DFT results

Task: estimate the HSE06 on r²SCAN geometries result for an In atom (bonded to 6 O; 3.59 Å from the defect) at an O vacancy holding two H (charge +2; as one H on metal and a hydroxyl; the missing O was bonded to 2 In and 2 Zn; nearest metals Zn at 1.8 Å, Zn at 2.3 Å, In at 2.5 Å, In at 2.6 Å and Zn at 2.8 Å) in a-In-Zn-O (cation ratio In:Zn = 1:3) (remark: such values missed their lab check, which had only other elements; a learned potential made the glass).
Answer: quadrupole coupling constant C_Q of ¹¹⁵In -330 MHz

Task: estimate the LAK on r²SCAN geometries result for an In atom (bonded to 6 O; 3.88 Å from the defect) at an O vacancy holding one H (charge +1; as H on metal; the missing O was bonded to 2 In and 2 Ga; nearest metals Ga at 1.8 Å, In at 2.1 Å, Ga at 2.3 Å, In at 2.5 Å and In at 3.6 Å) in melt-quenched amorphous InGaZnO4 (quench rate 270 K/ps) (remark: such values missed their lab check, which had only other elements; a learned potential made the glass).
Answer: quadrupole coupling constant C_Q of ¹¹⁵In 224 MHz

Q: What does LAK on r²SCAN geometries give for an In atom (bonded to 6 O; to 5 O without the defect; 3.92 Å from the defect) at an O vacancy (charge 0; the missing O was bonded to 2 In and 1 Ga; nearest metals Ga at 1.6 Å, In at 2.0 Å, In at 2.6 Å, In at 2.9 Å and In at 3.7 Å) in amorphous In-Ga oxide (In:Ga = 3:1) (remark: such values missed their lab check, which had only other elements; a learned potential made the glass)?
A: The quadrupole coupling constant C_Q of ¹¹⁵In is 115 MHz.

Q: What does HSE06 on r²SCAN geometries give for an In atom (bonded to 5 O; 2.87 Å from the defect) at an O vacancy holding one H (charge +1; as H on metal; the missing O was bonded to 1 In and 2 Ga; nearest metals Ga at 1.9 Å, In at 2.0 Å, Ga at 2.9 Å, In at 3.1 Å and Zn at 3.3 Å) in amorphous InGaZnO_x (In/Ga/Zn molar ratio 1/2/1) (remark: such values missed their lab check, which had only other elements; a learned potential made the glass; includes a lasting rearrangement of the glass)?
A: The quadrupole coupling constant C_Q of ¹¹⁵In is 221 MHz.

Q: What does r²SCAN with semicore states give for an In atom (bonded to 6 O at 2.07 to 2.31 Å) in amorphous InGaZnO_x (In/Ga/Zn molar ratio 5/1/3) (defect-free, quenched sample 3) (remark: such values missed their lab check, which had only other elements; a learned potential made the glass)?
A: The quadrupole coupling constant C_Q of ¹¹⁵In is 276 MHz.

Task: estimate the LAK on r²SCAN geometries result for an In atom (bonded to 6 O; 2.91 Å from the defect) at interstitial H (charge -1; as a hydroxyl; nearest metals Ga at 2.3 Å, In at 2.4 Å, Zn at 2.7 Å, In at 2.7 Å and Zn at 2.8 Å) in amorphous InGaZnO_x (In/Ga/Zn molar ratio 2/1/2) (remark: such values missed their lab check, which had only other elements; a learned potential made the glass; it may ionize in a larger cell; metals trap two of the electrons, and in HSE06 such forms are almost never as stable as charge +1).
Answer: quadrupole coupling constant C_Q of ¹¹⁵In 116 MHz

Q: What does HSE06 on r²SCAN geometries give for an In atom (bonded to 6 O at 2.07 to 2.33 Å) in amorphous InGaZnO_x (In/Ga/Zn molar ratio 10/1/1) (defect-free, quenched sample 2) (remark: such values missed their lab check, which had only other elements; a learned potential made the glass)?
A: The quadrupole coupling constant C_Q of ¹¹⁵In is 212 MHz.

Q: What does DFT (r2SCAN) give for an In atom (bonded to 5 O at 2.06 to 2.22 Å) in amorphous InGaZnO_x (In/Ga/Zn molar ratio 4/1/1) (defect-free, quenched sample 3) (remark: such values missed their lab check, which had only other elements; a learned potential made the glass)?
A: The quadrupole coupling constant C_Q of ¹¹⁵In is -157 MHz and the EFG tensor asymmetry is 0.48.

Task: estimate the DFT (r2SCAN) result for an In atom (bonded to 6 O; 3.81 Å from the defect) at an O vacancy holding two H (charge +2; as one H on metal and a hydroxyl; the missing O was bonded to 1 In and 2 Ga; nearest metals Ga at 1.6 Å, Ga at 2.0 Å, In at 2.6 Å, Ga at 3.2 Å and Ga at 3.3 Å) in amorphous InGaZnO_x (In/Ga/Zn molar ratio 1/4/1) (remark: such values missed their lab check, which had only other elements; a learned potential made the glass).
Answer: quadrupole coupling constant C_Q of ¹¹⁵In -195 MHz and EFG tensor asymmetry 0.79

Task: estimate the HSE06 on r²SCAN geometries result for an In atom (bonded to 6 O at 2.03 to 2.42 Å) in amorphous InGaZnO_x (In/Ga/Zn molar ratio 2/2/1) (defect-free, quenched sample 8) (remark: such values missed their lab check, which had only other elements; a learned potential made the glass).
Answer: quadrupole coupling constant C_Q of ¹¹⁵In -335 MHz

Q: What does LAK on r²SCAN geometries give for an In atom (with a share of the trapped electrons; neighbours O at 2.14, 2.20, 2.31 and 2.34 Å; nearest metal Zn at 2.75 Å; 1.69 Å from the defect) at an O vacancy holding one H (charge -1; as H on metal; the missing O was bonded to 2 In and 2 Zn; nearest metals In at 1.7 Å, Zn at 1.9 Å, Zn at 2.0 Å, Zn at 2.6 Å and Zn at 3.3 Å) in amorphous In-Ga-Zn oxide (In:Ga:Zn = 1:1:2) (remark: such values missed their lab check, which had only other elements; a learned potential made the glass; it may ionize in a larger cell; metals trap two of the electrons, and in HSE06 such forms are almost never as stable as charge +1; includes a lasting rearrangement of the glass; the sign means little, as η is near 1)?
A: The quadrupole coupling constant C_Q of ¹¹⁵In is -162 MHz and the EFG tensor asymmetry is 0.90.

Q: What does r²SCAN with semicore states give for an In atom (bonded to 5 O at 2.09 to 2.41 Å) in In2O3 (amorphous) (defect-free, quenched sample 2) (remark: such values missed their lab check, which had only other elements; a learned potential made the glass; the sign means little, as η is near 1)?
A: The quadrupole coupling constant C_Q of ¹¹⁵In is 183 MHz.

Task: estimate the LAK on r²SCAN geometries result for an In atom (bonded to 6 O at 2.14 to 2.44 Å) in a-In-Ga-O (cation ratio In:Ga = 2:1) (defect-free, quenched sample 2) (remark: such values missed their lab check, which had only other elements; a learned potential made the glass; the sign means little, as η is near 1).
Answer: quadrupole coupling constant C_Q of ¹¹⁵In 200 MHz

Task: estimate the HSE06 on r²SCAN geometries result for an In atom (bonded to 5 O at 2.09 to 2.35 Å) in amorphous In-Ga-Zn oxide (In:Ga:Zn = 4:2:3) (defect-free, quenched sample 2) (remark: such values missed their lab check, which had only other elements; a learned potential made the glass).
Answer: quadrupole coupling constant C_Q of ¹¹⁵In -187 MHz

Task: estimate the HSE06 on r²SCAN geometries result for an In atom (bonded to 6 O at 2.13 to 2.26 Å) in amorphous In-Ga-Zn oxide (In:Ga:Zn = 3:1:1) (defect-free, quenched sample 3) (remark: such values missed their lab check, which had only other elements; a learned potential made the glass).
Answer: quadrupole coupling constant C_Q of ¹¹⁵In -198 MHz

Q: What does LAK on r²SCAN geometries give for an In atom (bonded to 5 O; to 6 O without the defect; 2.22 Å from the defect) at an O vacancy (charge +2; the missing O was bonded to 1 In, 1 Ga and 1 Zn; nearest metals In at 2.2 Å, Zn at 2.3 Å, Ga at 2.8 Å, Zn at 3.1 Å and Zn at 3.4 Å) in amorphous In-Ga-Zn oxide (In:Ga:Zn = 1:1:4) (remark: such values missed their lab check, which had only other elements; a learned potential made the glass)?
A: The quadrupole coupling constant C_Q of ¹¹⁵In is 304 MHz.

Q: What does HSE06 on r²SCAN geometries give for an In atom (bonded to 5 O; 3.23 Å from the defect) at an O vacancy holding two H (charge +2; as one H on metal and a hydroxyl; the missing O was bonded to 1 In, 1 Ga and 1 Zn; nearest metals Zn at 1.7 Å, Ga at 2.0 Å, In at 2.8 Å, Zn at 3.3 Å and Zn at 3.3 Å) in amorphous InGaZnO_x (In/Ga/Zn molar ratio 5/1/6) (remark: such values missed their lab check, which had only other elements; a learned potential made the glass)?
A: The quadrupole coupling constant C_Q of ¹¹⁵In is 198 MHz.